DFT results

Compound & Space group & Case & Method & Remark & Energy relative to the C2/m (form 1) structure [meV/atom] \\
\hline
CrAsS4 & C2/m, no. 12 & starting from the C2 structure & HSE06 & doubtful: it includes the strain energy of another functional's geometry & -0.090 \\